First-principles data

According to r2SCAN shifted to the HSE06 gap, BaCuGaP₂ (#12) has a refractive index n_b at 589 nm of 3.57, a refractive index at 589 nm nearly normal to the ab plane of 3.97 and a RI at 589 nm (vibration direction 5° from a) of 4.33. At the HSE06 level, K₂GeCl₄F₂ (#12) shows a calculated minimum direct energy gap of 4.56 eV and a calculated E_gap with SO coupling of 4.56 eV. According to r2SCAN shifted to the HSE06 gap, KNa2GaO3 (Pnma) has a direct absorption onset at α = 1 μm⁻¹ of 4.36 eV, a calculated absorption onset relative to the band gap of 0.05 eV, a direct absorption onset at α = 10 μm⁻¹ of 5.08 eV, a direct absorption coefficient at 589 nm of 0.00 per μm and a maximum theoretical PV efficiency for a 0.5-micrometer-thick absorber (direct absorption only) of 0.0 %. At the r2SCAN level, Sc2InSe (R3m) shows a Sc 3d PDOS per atom integrated over occupied states of 1.9, an occupied Sc 3d band centre relative to E_F of -2.11 eV, an In 5s PDOS per atom integrated over occupied states of 1.3, an occupied In 5s band centre relative to E_F of -5.19 eV, an In 5p PDOS per atom integrated over occupied states of 2.4 and an occupied In 5p band centre relative to E_F of -1.86 eV.